DFT results

| compound | symmetry | functional | result |
|---|---|---|---|
| ordered CsPbBr$_{1.5}$Cl$_{1.5}$ | Fmmm, No. 69 | GGA-PBEsol | average distance from Cl to its 2 nearest neighbors 2.802 Å |
| In$_{4}$N$_{3}$Cl$_{3}$ | Cm, No. 8 | GGA-PBEsol | average distance from Cl to its 2 nearest neighbors 2.659 Å |
| In2H2ClF3 | Fmmm | GGA-PBE | average distance from Cl to its 2 nearest neighbors 2.542 Å |
| ordered BeBr$_{1.5}$Cl$_{0.5}$ | Cm, No. 8 | r2SCAN+D3(BJ) | average distance from Cl to its 2 nearest neighbors 2.025 Å; average distance from Br to its 2 nearest neighbors 2.189 Å |